DFT results

* Pu₂Rh₂In in P4/mbm: r²SCAN mean Bader effective charge QB of Pu 1.23 e, mean Bader effective charge QB of Rh -1.14 e, mean Bader effective charge QB of In -0.19 e
* rhenium tetraphosphide (ReP₄) in Pbca: r²SCAN mean Bader effective charge QB of Re 0.52 e, mean Bader effective charge QB of P -0.13 e
* C₁₂H₈Br₂O in Ccc2: r2SCAN+rVV10 mean Bader effective charge QB of C 0.05 e, mean Bader effective charge QB of H 0.09 e, mean Bader effective charge QB of O -1.19 e, mean Bader effective charge QB of Br -0.08 e
* MgTiAu₂ in Pmmm: r²SCAN mean Bader effective charge QB of Mg 1.60 e, mean Bader effective charge QB of Ti 1.42 e, mean Bader effective charge QB of Au -1.51 e